1. cluster of 6 Mg atoms on the clean rutile TiO₂(110) surface, most stable horizontal arrangement: r2SCAN+rVV10 (remark: depends on the slab's thickness) shortest Mg-Mg distance in the cluster 2.94 Å, shortest adsorbate–O(surface) distance 1.95 Å, net Hirshfeld spin moment of the cluster 0.6 μB, cluster–support adhesion energy, E_adh (gas-phase cluster fixed in the adsorbed geometry as reference, positive for binding) 11.34 eV
2. Mg cluster of 3 atoms on the Si(111) surface, each top Si site bearing a single CH₃, energetically preferred 3D or upright adsorption geometry: r2SCAN+rVV10 shortest Mg-Mg distance in the cluster 3.25 Å, shortest adsorbate–H(surface) distance 3.39 Å, net atomic charge summed over the cluster, Bader method 0.08 e, net Hirshfeld spin moment of the cluster 0.0 μB, cluster–support adhesion energy, E_adh (gas-phase cluster fixed in the adsorbed geometry as reference, positive for binding) 0.23 eV
3. supported 2-atom Mg cluster on bare NiSi(010) (Pnma, shortest axis along b), most stable horizontal arrangement: r2SCAN+rVV10 (remark: the thin slab distorts; the surface is metastable, as it has a lower form) shortest Mg-Mg distance in the cluster 3.22 Å, shortest adsorbate–Ni(surface) distance 2.51 Å, net atomic charge summed over the cluster, Bader method 2.89 e, net Hirshfeld spin moment of the cluster 0.0 μB, cluster–support adhesion energy, E_adh (gas-phase cluster fixed in the adsorbed geometry as reference, positive for binding) 5.23 eV